Simulation summary

Within r²SCAN-L, Mo2CoAg [Pmm2] is found to have a calculated VBM–CBM gap of 0.00 eV.